Within HSE06 (relaxed in HSE06), N on O's site in amorphous InGaZnO4 of low density (4.75 g/cm³) (at an O site originally bonded to Ga at 1.86 Å, Ga at 1.89 Å, In at 2.23 Å, Fermi level at the conduction band minimum, against ½N2 and ½O2) (remark: a learned potential made the glass; not checked against measurements, and a related check on crystals missed; one site in one model) is found to have a formation energy (charge 0) of 4.70 eV and a formation energy (charge -1) of 3.40 eV.